Calculated properties

Formula & Space group & System & Theory & Remark & Result & measured \\
\hline
LiOsI₆ & R3̄m, no. 166 & 1 GPa & r²SCAN & doubtful: the cells may be in different spin or electronic states, so their differences needn't come from the stated change & net moment 0.37 μB per atom & - \\
KAg₃CdC₆N₆ & P312, no. 149 & +1% equibiaxial strain in (0001) & mBJ & - & computed band gap 3.20 eV & - \\
Y₂MnNi₄As₃ & P4̄m2, no. 115 & - & LDA & - & net moment 0.33 μB per atom & - \\
rutile tin dioxide & P4₂/mnm, no. 136 & - & LAK & - & energy of formation -2.04 eV per atom & formation enthalpy = -137.8 kcal/mol (crystalline oxide) \\
C₂₀H₂₄N₄O₁₀ & P1̄, no. 2 & 1.5 GPa & mTASK & doubtful & hole mass (harmonic mean over directions) 4.416 m_e & - \\
CeRhIn & P6̄2m, no. 189 & -1.5% equibiaxial strain in (0001) & GGA-PBEsol & - & volume 21.0 Å³ per atom & - \\
Cd₂InSbO₆ & R3, no. 146 & +2.25% [0001] uniaxial strain & sX-LDA & - & computed band gap 2.15 eV & - \\
KRhAu3C6N6 & P312 & - & vdW-DF2 & - & volume 19.9 Å³ per atom & - \\
MoRe₂B₄ & Immm, no. 71 & - & PET-OMat-S (machine-learned potential) & - & lowest optical phonon at the zone centre (negative if imaginary) -133.2 cm⁻¹ & - \\
Pd₄Ag₃Al & I4/mmm, no. 139 & - & GGA-PBEsol & without LO-TO splitting & top optical phonon 248 cm⁻¹ & - \\
GeH2F2 & C2/m & - & LDA & doubtful: it relaxed to a cell whose proportions differ from the given one's by over 8% & mean electron mass 0.82 electron masses & - \\
Na₄GaCl₅ & C2/m, no. 12 & -2% equibiaxial strain in (001) & SevenNet-l3i5 (machine-learned potential) & - & energy relative to the unstrained cell 2.749 meV/atom; mean in-plane stress, positive in tension -0.922 GPa & - \\
Zn₂As₂O₇ (zinc pyroarsenate) & P1̄, no. 2 & - & HSE & - & onset of strong absorption (10 per μm) 5.626 eV; reflectance at 589 nm 8.346 %; refractive index at 589 nm 1.812; extinction coefficient at 589 nm 0.000; refractive index at 193 nm 2.154; extinction coefficient at 193 nm 0.300 & - \\
W₄TeS₇ & R3m, no. 160 & - & GLLB-SC & - & mean electron mass 0.60 electron masses & - \\
CaAuZn2Ge & I4mm & - & r²SCAN & - & elastic constant C33 138.7 GPa; elastic constant C44 30.11 GPa; Poisson's ratio (Hill average) 0.323; longitudinal speed of sound in a polycrystal 3.995 km/s; transverse speed of sound in a polycrystal 2.044 km/s; elastic Debye temperature 254.3 K & - \\
Nb₄GaC₂ & R3̄m, no. 166 & - & GGA-PBEsol & - & density of states within about 0.2 eV of the Fermi level 0.413 states/eV per atom; shear modulus (Hill average) 102.3 GPa; Young's modulus (Hill average) 262.9 GPa; elastic constant C11 377.1 GPa; elastic constant C12 117.7 GPa; elastic constant C13 130.6 GPa & - \\